We ran PET-OMat-S (machine-learned potential) on a neutral Co-site vacancy (site 2 of 3) in Ru2RhCo3Al6 in Pm (36 atoms per supercell, pure elements as reference) and found that its defect formation energy is 1.5 eV.
We ran HSE06 on the (11-20) surface of Y2TeS in R3m (5.9 Å film) and found that its calculated energy gap is 0.0 eV.
When CdZn3SeTe3 in R3m is calculated with RS-DDH, the calculated widest band gap in the vicinity of the Fermi level is 1.763 eV and the calculated highest occupied to lowest unoccupied eigenvalue gap is 1.763 eV.
When the (110) surface of NbRuCu in I4mm (6.8 Å thick film) is calculated with HISS (remark: doubtful: it includes the strain energy of another functional's geometry), the γ_surf is 2.6 J/m².
We ran r²SCAN on a Co dopant on a Ni site in Ru5Ni in R32 (substitution level 1/4) and found that its substitution energy E_sub is 0.2 eV.
When Sc9ZrAl2 in P4/mmm is calculated with r²SCAN, the length of lattice vector a is 4.464 Å and the c-axis lattice parameter is 13.62 Å.
We ran GGA-PBEsol on a neutral In-site vacancy (site 1 of 4) in In4Ga2PAs5 in Pmm2 (simulation box of 24 atoms) and found that its mean radial displacement of the defect's first coordination shell (positive outward) is -0.403 Å and its maximum host-atom displacement is 0.464 Å.
When neutral Ir on the B site in IrCuB in Fdd2 (simulation box of 24 atoms) is calculated with optB88-vdW, the electronic density of states near the Fermi level (within about 0.4 eV) is 0.419 states/eV per atom.
We ran HSE06 on neutral P on the As site in In3PAsSb in P-4m2 (24 atoms per supercell, pure elements as reference) (remark: doubtful: it includes the strain energy of another functional's geometry) and found that its defect formation energy is 0.1 eV.
We ran r²SCAN on a neutral Ti-site vacancy (site 1 of 3) in Ti3Ta2NbRu6 in P4mm (simulation box of 24 atoms) and found that its mean radial displacement of the defect's first coordination shell (positive outward) is 0.008 Å and its maximum host-atom displacement is 0.080 Å.
When the (100) surface of KAgSe in P4/nmm (13.3 Å film) is calculated with r²SCAN, the ionisation energy is 3.7 eV.
When SnBi11Se9O12 in Amm2 is calculated with r²SCAN (remark: doubtful), the highest spin moment of any atom is 0.000 μB.
When BaSrTiSe4 in P2_1/m is calculated with BLYP, the calculated widest band gap in the vicinity of the Fermi level is 1.782 eV and the calculated highest occupied to lowest unoccupied eigenvalue gap is 1.782 eV.
We ran GGA-PBEsol on BaCaZn4O6 in C2/m (remark: doubtful: the cell and its end members may not have kept one structure) and found that its energy relative to the composition-weighted average of BaZn2O3 and CaZn2O3 in their Immm forms is 28.13 meV/atom.
We ran PBEsol+SOC on a 2D form of MnNiS4 in C2/m (number of layers: 1) and found that its calculated energy gap is 0.0 eV.
We ran HSE03 on FePt5 in P-62m and found that its calculated energy gap is 0.0 eV.